DFT results

formula & system & theory & remark & result \\
\hline
amorphous In-Ga-Zn oxide (In:Ga:Zn = 1:1:4) & Zn atom (bonded to 4 O and 1 H; to 4 O without the defect; 1.74 Å from the defect) at interstitial H (charge -1; as H on metal; nearest metals Zn at 1.7 Å, Zn at 1.7 Å, In at 2.8 Å, Ga at 3.0 Å and Zn at 3.4 Å) & DFT-r2SCAN & not checked against measurements; a learned potential made the glass; usually not the lowest form at this charge; without the cell's charged background, about 0.2 eV higher per unit of positive charge; with the core hole its sign may differ & initial-state Zn 1s core-level shift (CLS) from the mean Zn binding energy in the defect-free film 0.03 eV; defect-induced initial-state shift in the Zn 1s binding energy of the same atom 0.12 eV \\
amorphous InGaZnO4 (cooled at 3 K/ps) & Zn atom (neighbours O at 1.98, 2.02, 2.04, 2.06 and 2.25 Å; nearest metal Ga at 2.95 Å), defect-free, quenched sample 7 & DFT-r2SCAN & not checked against measurements; a learned potential made the glass & initial-state Zn 1s core-level shift (CLS) from the mean Zn binding energy in the defect-free film -0.10 eV \\
a-InZnO (In:Zn = 1:3) & Zn atom (bonded to 4 O; 3.82 Å from the defect) at interstitial H (charge +1; as a hydroxyl; nearest metals Zn at 2.3 Å, Zn at 2.4 Å, Zn at 2.4 Å, Zn at 2.6 Å and Zn at 2.6 Å) & DFT-r2SCAN & not checked against measurements; a learned potential made the glass; without the cell's charged background, about 0.2 eV higher per unit of positive charge; with the core hole its sign may differ & initial-state Zn 1s core-level shift (CLS) from the mean Zn binding energy in the defect-free film 0.13 eV; defect-induced initial-state shift in the Zn 1s binding energy of the same atom -0.01 eV \\